compound  symmetry  case  method  remark  result
gas-phase dissociation GaMe(NCO) → Ga(NCO) + CH3  -  -  ωB97M-V//ωB97X-D3(BJ)  not checked against measurements  energy required to break the bond at T = 0 K 0.88 eV
SrPd2Ge2  I4/mmm  r2SCAN structure  PBEsol  -  (ρ₀λ)_a, constant mean free path 10.8 ×10⁻¹⁶ Ω m²; ρλ along the c axis at constant λ 12.0 ×10⁻¹⁶ Ω m²; ρ_0λ from the directionally averaged conductivity in the constant-mean-free-path approximation 11.1 ×10⁻¹⁶ Ω m²
Cu at the Σ5 (210)[001] symmetric tilt grain boundary in fcc Al  -  1.12 solute atoms per nm²  PBEsol  the same calculation in r2SCAN missed its lab check  ΔE_seg of the lowest-energy segregation site vs. the most stable bulk Al site (negative = favourable) -0.61 eV
dissociation of adsorbed CH3N into CH2N* and H* on Al-terminated RuAl(100)  -  -  RPBE//rev-vdW-DF2  not checked against measurements  Δ_rE for separately adsorbed species 0.07 eV
shorted parallel-plate capacitor made of (0001)-oriented WZ Al0.67Sc0.33N and (111)-oriented, titanium-terminated TiN electrodes  -  8 cation planes thick, ordered alloy with zigzag chains of the rarer cation, rock-salt TiN strained to fit the film, abrupt single-domain model, with 2/3 N added for each outermost cation at its top interface, polarized away from the top interface  PBEsol on r2SCAN+rVV10 geometries  the same calculation in HSE06 missed its lab check; the electrode is strained by up to 5.6%; an electrode reconstructed  Φ_n (P pointing away from the interface) 1.62 eV; electron barrier height for polarization directed toward the interface 1.40 eV; φ_Bp at the interface where P points from the electrode into the film 1.25 eV; Φ_p (P pointing toward the interface) 1.46 eV
isolated neutral Cl–Nb diatomic system  -  lowest electronic state found, head-on collision, by centre-of-mass energy  scalar-relativistic CCSD(T)  not checked against measurements  r_min(E = 30 eV) 1.309 Å; r_min(E = 100 eV) 1.039 Å; r_min(E = 300 eV) 0.796 Å; r_min(E = 1000 eV) 0.544 Å; r_min(E = 3000 eV) 0.3722 Å
organosilicate glass (SiCOH) with one methyl group to each Si (modelled as Si22C22O33H66)  -  reaction Si-O + HCl → Si-Cl + H-O of one molecule with one Si-O bond, at one 1.61 Å bond picked as typical, with the attacked Si bonded to 3 O and 1 C, and the leaving O to 2 Si at an angle of 149° to the bond  r2SCAN+rVV10  not checked against measurements; the glass is a bond-switching model  initial-state energy (molecule next to the bond) referenced to the free gas and the bare glass -0.49 eV
CH3C(O)CHCCH2/NiSi2(111) (Si-terminated)  -  -  detailed balance with unit sticking on optB88-vdW//rev-vdW-DF2  the same calculation in rev-vdW-DF2 missed its lab check on binding energies  log10 k_des(200 °C) in s⁻¹ -9.1; log10 k_des(300 °C) in s⁻¹ -4.0; log10 k_des(400 °C) in s⁻¹ -0.5
wurtzite GaN with Sc on 50% of the cation sites  -  (0001) film at +2% biaxial strain, one quasi-random Ga24Sc24N48 cell  r2SCAN+rVV10  this method missed its lab check  high-frequency dielectric constant perpendicular to the c axis 6.02; out-of-plane optical dielectric constant (parallel to c) 6.29
the third transition state in the aqueous cleavage of the B-N bond of B(OH)2-NHB(NH2)2 (a cluster model of boron nitride) by HF with H3O⁺  -  3 further explicit waters, etchant at 1 mol/L, its parts already together, associative path; at this point: B-N breaks  ωB97M-V/SMD//B3LYP-D4  -  Wiberg bond order (WBO) of the boron–nitrogen bond to the leaving group 0.26; intrinsic atomic orbital (IAO) charge on the B center 0.99 e; charge of the departing N atom in the intrinsic atomic orbital basis -0.78 e
AlH2(N(CH3)2)* → AlH(N(CH3)2)* + H* on Al/Ni-terminated NiAl(110)  -  -  RPBE//rev-vdW-DF2  -  E_a from the adsorbed reactant 0.12 eV; saddle-point energy with respect to the gaseous reactant -1.25 eV
dissociation of adsorbed CH3NCH2 into CH3NCH* and H* on Si-terminated NbSi2(10-12)  -  -  rev-vdW-DF2  this method missed its lab check  E_a from the adsorbed reactant 0.61 eV; saddle-point energy with respect to the gaseous reactant -1.23 eV
single Mn dopant replacing a host atom 4.2 Å under the Ru(0001) surface  -  -  r2SCAN+rVV10 on rescaled rev-vdW-DF2 geometries  the same calculation in rev-vdW-DF2 missed its lab check on pure metals  E_f(Mn_Ru) referenced to a free Mn atom and solid Ru -3.39 eV
triclinic IrTe2  P-1  r2SCAN structure, axes a < b < c  r2SCAN + Boltzmann transport with a constant mean free path  not checked against measurements; without dispersion, so weakly bound layers or chains may lie too far apart  Δρ_⊥/ρ_0 (orbital, averaged over three axes, Bλ = 100 T·nm) 3.3 %; Δρ_⊥/ρ_0 (orbital, averaged over three axes, Bλ = 1000 T·nm) 87 %; orbital Δρ_∥/ρ_0 averaged over three axes at Bℓ = 100 T·nm 1.6 %; orbital Δρ_∥/ρ_0 averaged over three axes at Bℓ = 1000 T·nm 27 %
ligand exchange [Sn(H2O)5]²⁺ + C6H4N3⁻ ⇄ [Sn(C6H5N3)(OH)(H2O)2]⁺ + 2 H2O in aqueous medium  -  ligand, in any protonation state: benzotriazole  ωB97M-V/SMD//B3LYP-D4 with 12 explicit outer waters plus a DLPNO-CCSD(T) correction found without them  the same calculation in ωB97M-V/SMD missed its lab check; the method's mean absolute error on like measurements is 2.3 log units  log stability constant (log₁₀ K) at 25 °C 3.9
β-trisilicon tetranitride  -  bismuth at the silicon position (Bi_{Si}), in its lowest form at each charge  r²SCAN  the supercell may bias an open shell's anisotropy; not checked against measurements  lowest eigenvalue of the elastic dipole tensor in charge state -2, with the Fermi level at the VBM (positive for lattice expansion) 9.8 eV; intermediate principal value of the elastic dipole tensor (positive = expansive) for charge state -2, Fermi level at the VBM 11.9 eV; P_max(q = -2, E_F = E_VBM), largest eigenvalue of the elastic dipole tensor (positive = expansion) 34.4 eV
the gas-phase dissociative ionization e⁻ + TiF3(NMe2) → TiF3 + NMe2⁺ + 2 e⁻  -  -  PBE0-D3(BJ)//ωB97X-D3(BJ)  not checked against measurements; a ground state's spin is unsure; the ion is taken intact, though it has a lower isomer  thermodynamic threshold (T = 0 K) 11.76 eV
amorphous In-Ga oxide (In:Ga = 2:1)  -  O atom (bonded to 1 In and 2 Ga; 2.76 Å from the defect) at an O vacancy holding one H (charge -1; as H on metal; the missing O was bonded to 2 In and 1 Ga; nearest metals In at 1.8 Å, In at 2.2 Å, Ga at 2.9 Å, Ga at 3.2 Å and Ga at 3.2 Å)  r²SCAN  not checked against measurements; a learned potential made the glass; it may ionize in a larger cell; metals trap two of the electrons, and in HSE06 such forms are almost never as stable as charge +1; without the cell's charged background, about 0.2 eV higher per unit of positive charge; with the core hole its sign may differ  O 1s binding energy shift in the initial-state approximation, relative to the O mean in the pristine film 0.13 eV; change in the atom's initial-state O 1s binding energy on introducing the defect -0.13 eV
unsupported (-111) nanosheet comprising 5 cationic layers of m-Hf0.5Zr0.5O2 (P21/c)  -  Hf and Zr in alternate planes, with 4 HF taken up on each face per 44 Å² cell  r2SCAN on r2SCAN+rVV10 geometries  not checked against measurements  surface energy (mean of both faces, relative to the crystal and free HF at 0 K) -1.13 J/m^2; relative energy (references: bulk monoclinic P21/c and free HF, 0 K) -308.9 meV per cation; adsorption energy per HF relative to the bare film (negative if favorable) -1.593 eV
the gas-phase reaction CH3NHCH2CH2N(CH3)CH3 → CH3N(CH3)CH2CH2NCH2 + H2  -  -  CCSD(T)//PBE0-D3(BJ)  the same calculation in ωB97M-V missed its lab check on main-group barriers  transition-state enthalpy relative to reactants at 298 K, one step 289.1 kJ mol⁻¹
the aqueous equilibrium [Co(HSO4)(H2O)5]⁺ ⇌ [Co(SO4)(H2O)5] + H⁺  -  ligand, in any protonation state: sulfate  r2SCAN-D4/SMD//B3LYP-D4 with 12 explicit outer waters  the same calculation in ωB97M-V/SMD missed its lab check; the method's mean absolute error on like measurements is 2.6 log units  pK_a at 25 °C -3.3
the gas-phase dissociative electron attachment e⁻ + MoF3(NH2) → MoF2(NH2)⁻ + F  -  -  PBE0-D3(BJ)//ωB97X-D3(BJ)  not checked against measurements; a ground state's spin is unsure  thermodynamic threshold (T = 0 K) 3.87 eV
gas-phase reaction WF2Cl4 → WF2Cl3 + Cl  -  -  ωB97M-V//PBE0-D3(BJ)  -  BDE at 298 K 214.4 kJ mol⁻¹; reaction Gibbs free energy at 298 K and 1 bar 168 kJ mol⁻¹; reaction Gibbs free energy at 500 K and 1 bar 137 kJ mol⁻¹; reaction Gibbs free energy at 700 K and 1 bar 105 kJ mol⁻¹
F2(ads) on clean Mo(110)  -  coverage 0.89 per nm², reacted: split into 2 × F (on Mo), 1 F-F bond opened  RPBE  the same calculation in r2SCAN+rVV10 missed its lab check  reaction energy for chemisorption from the gas, with reaction at the surface (negative = exothermic) -7.35 eV
RhCl(CO)2 on Si/Rh(111) at an Si precoverage of 9.9 atoms/nm²  -  1.01 nm² cell  RPBE//rev-vdW-DF2  the same calculation in rev-vdW-DF2 missed its lab check on clean surfaces; a pose with a barely broken bond is lower; an adsorbed state may be short-lived; it may split as it lands  binding energy to the surface (negative if bound) -1.65 eV; ΔE_ads relative to the clean surface (positive = weaker adsorption) 0.27 eV
gaseous Ni(OAc)  -  name: (acetato)nickel  PBE0-D3(BJ)//ωB97X-D3(BJ)  not checked against measurements; the double hybrid and the other functionals disagree  vertical electron affinity 0.80 eV
H3PO4 attack on an Y(OH)F(H2O)-OY(OH)2(H2O) cluster representing Y2O3 with Y–O bond rupture in aqueous medium  -  3 further explicit waters, etchant at 1 mol/L, a path on which the metal first binds the new group  ωB97M-V/C-PCM//B3LYP-D4  this method missed its lab check; includes the metal's uptake of water; the metal may hold too few waters; forms with a further bridge, which can be much lower, were left out  reactant-complex free energy at 25 °C, referenced to the free reactants -128.5 kJ mol⁻¹; free energy of the Y–O bond-forming transition state TS1 relative to the isolated reactants at 25 °C -114.2 kJ mol⁻¹; ΔG(INT1) at 25 °C relative to separated reactants (scissile bond intact, incoming non-water ligand coordinated to the metal) -177.5 kJ mol⁻¹; free energy of the second transition state (formation of the Y–O bond) relative to the isolated reactants at 25 °C -175.3 kJ mol⁻¹; Gibbs free energy of the second intermediate (bond intact, new non-water ligand on the metal) relative to the separated reactants at 25 °C -183.5 kJ mol⁻¹; Gibbs energy ΔG at 25 °C of the third intermediate referenced to the separated reactants (uncleaved bond, new ligand other than water at the metal centre) -169.1 kJ mol⁻¹
CaIn  I4/mmm  r2SCAN structure  r²SCAN  -  Sharvin conductance per unit area through the (001) plane 0.501 ×10¹⁵ S/m²; Sharvin conductance per unit area through the (100) plane 0.222 ×10¹⁵ S/m²; Sharvin conductance per unit area through the (110) plane 0.240 ×10¹⁵ S/m²; Sharvin conductance per unit area through the (101) plane 0.416 ×10¹⁵ S/m²; Sharvin conductance per unit area through the (111) plane 0.380 ×10¹⁵ S/m²
indium gallium zinc oxide (InGaZnO4)  P2/m  fluorine at the oxygen position paired with lithium at the zinc position (F_{O}–Li_{Zn}), Ga and Zn ordered in rows, charge +1, spin 1/2, on the O site with 3 In and 1 Zn at a mean 2.12 Å, about Cs symmetry  r2SCAN on HSE06 geometries  -  net unpaired spin on all fluorine atoms combined 0.00 electrons; net unpaired spin on all gallium atoms combined -0.02 electrons; net unpaired spin on all indium atoms combined -0.01 electrons; net unpaired spin on all lithium atoms combined 0.00 electrons; net unpaired spin on all oxygen atoms combined 0.97 electrons; net unpaired spin on all zinc atoms combined 0.05 electrons
LiPt7  Fm-3m  -  r²SCAN  not checked against measurements  Sharvin conductance per unit area through the (001) plane 1.39 ×10¹⁵ S/m²; Sharvin conductance per unit area through the (110) plane 1.39 ×10¹⁵ S/m²; Sharvin conductance per unit area through the (111) plane 1.31 ×10¹⁵ S/m²; ⟨G/A⟩ in the ballistic limit, averaged over all plane normals 1.39 ×10¹⁵ S/m²
single Pb atom on freestanding monolayer 1H-MoS2 with a V_Mo defect  -  where it lands  r2SCAN+rVV10  this method missed its lab check  absolute out-of-plane displacement from the sheet mid-plane 3.00 Å
amorphous oxide with a metal composition of In:Ga:Zn = 2:2:1  -  O atom (bonded to 2 In, 1 Ga and 1 Zn; 2.79 Å from the defect) at interstitial H (charge -1; as H on metal; nearest metals Ga at 1.6 Å, In at 2.5 Å, Zn at 3.3 Å, Zn at 3.3 Å and In at 3.3 Å)  r²SCAN  not checked against measurements; a learned potential made the glass; usually not the lowest form at this charge; without the cell's charged background, about 0.2 eV higher per unit of positive charge; with the core hole its sign may differ  O 1s binding energy shift in the initial-state approximation, relative to the O mean in the pristine film -0.02 eV; change in the atom's initial-state O 1s binding energy on introducing the defect -0.10 eV